Computed values

DFT (r2SCAN) predicts that Zn₄Ir₄Ba₃ (I4̄3m) has a Ba 5d PDOS at EF (states/eV/Ba atom) of 0.035, an Ir 5d PDOS at EF (states/eV/Ir atom) of 0.075 and a Zn 3d PDOS at EF (states/eV/Zn atom) of 0.002.

DFT (r2SCAN) gives LaMnSe3 (Pnma) an incompressibility of 70 GPa.

DFT (r2SCAN) gives MnTi₄ (I4/m) a wavelength at the reflectance minimum of 690 nm and a dip reflectivity R_dip of 53 %.

DFT (r2SCAN) gives Au₆PdMg₂ (C2/m) an imaginary part of the interband dielectric function at 3 eV of 8.3 and an imaginary part of the interband dielectric function at 5 eV of 4.8.